Calculations on BaSr2F6 (P-3m1) with DFT-r2SCAN yield a mean atomic volume of 17.4 A^3/atom.